Crystal	Symmetry	Case	Theory	Remark	Formation energy [eV/atom]	measured
MnSeO4	Cmcm	-	DFT-PBE	-	-0.94	-
Bi₄S₃Sb₂Te₆	-	2D sheet	PET-OMAD-S (machine-learned potential)	-	-0.20	-
Ti2SiGe	C2/m	-	PET-MAD-S 1.6 (machine-learned potential)	-	-0.51	-
trigonal Al₂Ga₃InN₆	P31m	-	DFT-r2SCAN	-	-0.88	-
monoclinic ordered Hf₀.₂₅Zr₀.₇₅O₂	C2/m	-	DFT-PBEsol	-	-3.49	-
rhombohedral ordered Sn₀.₅Ge₀.₂₅Si₀.₂₅	R3m	-	PET-OMat-S+D3(BJ) (machine-learned potential)	-	0.09	-
trigonal AlAs₄In₂Sc	P3m1	-	DFT (LDA)	doubtful: it includes the strain energy of another functional's geometry	-0.40	-
trigonal Co₂Fe	P3̄m1	-	DFT-PBEsol	-	0.05	-
cubic AuPt₃	Pm3̄m	-	DFT-PBE	doubtful: it includes the strain energy of another functional's geometry	0.09	-
In3AlGa4As8	Pm	-	DFT (LDA)	-	-0.28	-
monoclinic Ge₂HfSi₂Ti	P2	-	DFT-PBE	doubtful: it includes the strain energy of another functional's geometry	-0.45	-
rhombohedral CdGeMgO₆Sn	R3	-	SevenNet-0+D3(BJ) (machine-learned potential)	-	-1.88	-
hexagonal PW	P6̄m2	-	DFT-PBE	doubtful: it includes the strain energy of another functional's geometry	-0.39	-
CoNiSi2As2	R3m	-	DFT-PBE	-	-0.16	-
monoclinic CN₅Ti₆	P2/m	-	DFT (LDA)	doubtful: it includes the strain energy of another functional's geometry	-1.97	-
orthorhombic Al₃AsGaSb₃	Amm2	-	optB88-vdW	doubtful: it includes the strain energy of another functional's geometry	-0.28	-
skippenite (Bi₂Se₂Te)	R3̄m	2D sheet, layer number N = 1	PET-MAD-S 1.6+D3(BJ) (machine-learned potential)	-	-0.30	-
monoclinic ordered InAs₀.₆Sb₀.₄	Cm	-	DFT (LDA)	doubtful: it includes the strain energy of another functional's geometry	-0.12	-
hexagonal HfSi	P6₃/mmc	-	DFT-PBE	-	-0.44	HfSi (Pnma): formation enthalpy -142 kJ/mol (298 K)
monoclinic S₇SeV₂W₂	Pm	-	DFT-r2SCAN	doubtful: it includes the strain energy of another functional's geometry	-0.88	-
TiNiAl4	Amm2	-	DFT (LDA)	doubtful: it includes the strain energy of another functional's geometry	-0.40	-
orthorhombic NbO₄V	Pmn2₁	-	r2SCAN+rVV10	doubtful: it includes the strain energy of another functional's geometry	-2.85	-
rhombohedral Bi₃O₁₄SbSn₄	R3̄m	-	DFT-PBE	-	-1.38	-
tetragonal Ag₄O₄W	I4/mmm	-	DFT-r2SCAN	-	-0.80	-